Calculated properties

- amorphous SiO2 surface with an OH density of 4.1 nm⁻², reaction Mo(CO)6 → Mo(CO)5* + CO at a full inhibitor layer of benzotriazole (bound by benzotriazole + OH* → C6H4N3* + H2O; 2.1 per nm²), less one molecule per cell,, 1.45 nm² cell, gas at 10 Pa: transition-state theory on r2SCAN+rVV10 (remark: not checked against measurements; one patch of a glass that a learned potential made; the reference layer relaxed to a lower form; the slab has a lower form; with estimated vibrations) Ea(from adsorbed state, 250 °C) in the Arrhenius rate law 1.29 eV, log10 of the pre-exponential factor for the reaction from the adsorbed state in s⁻¹ at 250 °C 12.9, log10(k/s⁻¹) from the adsorbed state at 250 °C 0.5, lg(k_rev/s⁻¹), T = 250 °C 6.5, Arrhenius activation energy for product desorption into the gas phase at 250 °C 0.18 eV, log₁₀ of the Arrhenius prefactor for desorption of the gaseous reaction product, in s⁻¹, at 250 °C 13.5